Simulation summary

DFT-r2SCAN predicts that Cu2AuTe6 (P-31m, No. 162) has a crystallographic density Dx of 8.185 g/cc, a nearest-neighbor distance averaged over all atoms of 2.724 Å, a length of lattice vector a of 7.047 Å, a cell length c of 5.141 Å and an average Cu-site bond length (6 nearest neighbors) of 2.712 Å. DFT-PBEsol predicts that CsTaAs2O8 (C2/m, No. 12) has a calculated energy band gap of 3.01 eV. rev-vdW-DF2 gives Hf6P2As (P-62m, No. 189) a D(E) averaged from about 0.2 eV below to about 0.2 eV above EF of 0.687 states/eV per atom. GFN1-xTB (tight binding) gives Pb5HgSe3Te3 (P3m1, No. 156) a V/N of 27.4 Å³ per atom. DFT-HSE06 predicts that BaIrPtO6 (P312, No. 149) (biaxial ε∥ = +0.5%, (0001) plane) has a V/N of 15.3 Å³ per atom. DFT-r2SCAN gives ZrPd5Ga (P4/mmm, No. 123) (uniaxial ε_[001] = +2%, ε⊥ = 0) a D(E) averaged from about 0.2 eV below to about 0.2 eV above EF of 0.168 states/eV per atom, a ΔE vs. the undeformed cell of 4.157 meV/atom and a longitudinal stress in uniaxial tension (+) or compression (−) of 3.991 GPa. DFT-HSE06 predicts that RbMg4Bi3 (P4/mmm, No. 123) has an E_f of -0.46 eV atom⁻¹. PBEsol+DMFT predicts that Fe4PdAl5 (P4/mmm, No. 123) has a largest local d moment surviving at long times in the paramagnet of 0.678 μ_B, a largest instantaneous d-shell magnetic moment of 1.761 μ_B and a quasiparticle mass renormalisation of 1.668. SevenNet-l3i5 (machine-learned potential) predicts that Y3Zn2In3 (P-62m, No. 189) has a V/N of 24.3 Å³ per atom. DFT-r2SCAN gives KRbCd2Ir2Cl12 (C2, No. 5) (remark: doubtful) a hole effective mass (harmonic mean over directions) of 3.052 mₑ. DFT-PBEsol gives LiNbRhIn (F-43m, No. 216) an E_f of -0.39 eV atom⁻¹. HSE06+BSE predicts that GdHO2 (P2_1/m, No. 11) has a n at 589 nm including e–h interaction of 1.935. HSE06+D3 gives CSe2 (P4_2/mnm, No. 136) a me* of 1.22 mₑ. SevenNet-l3i5 (machine-learned potential) gives LuCu6Se8 (Fm-3m, No. 225) a bulk modulus K of 49 GPa. SCAN+rVV10 gives Sc2S2Se (Immm) a hole effective mass (harmonic mean over directions) of 0.349 mₑ. DFT-r2SCAN predicts that Ruddlesden–Popper LaLiTiO4 (under 9 GPa) has a calculated lowest direct bandgap of 3.386 eV. DFT-r2SCAN predicts that InGaBi2 (I-42d) (+3.6% biaxial strain in the (001) plane, other dimensions held) (remark: doubtful) has a ΔE vs. the undeformed cell of 22.28 meV/atom. DFT-HSE06 gives Cs4Ca4AsPSb2 (Fmm2, No. 42) a calculated energy band gap of 2.26 eV. PBEsol0 gives C8H10N14O4 (P-1, No. 2) (biaxial ε∥ = -2%, (001) plane) a calculated lowest direct bandgap of 4.013 eV. MACE-MPA-0 (machine-learned potential) gives LiS (P6_3/mmc, No. 194) a V/N of 16.4 Å³ per atom. DFT-HSE06 predicts that Co4Ag (R-3m, No. 166) (using the Co4Cu cell parameters) has a calculated energy band gap of 0.00 eV. DFT-HSE06 predicts that IrMn (P4/mmm, No. 123) has a D(E) averaged from about 0.4 eV below to about 0.4 eV above EF of 0.676 states/eV per atom, a spin polarisation near the Fermi level of -23.35 % and a largest single-site spin moment (m_max) of 4.218 μ_B. DFT-PBEsol predicts that Ti4CoPd (P4/mmm, No. 123) has a C13 of 139.7 GPa, a C33 of 179.8 GPa, a C44 of 84.83 GPa, a largest single-site spin moment (m_max) of 0.478 μ_B, a Poisson's ratio (Voigt–Reuss–Hill average) of 0.334 and an aggregate compressional wave velocity VP of 5.904 km/s. optPBE-vdW gives Mo4Co3Ni3 (P3m1, No. 156) a magnetization M of 0.48 μB/atom.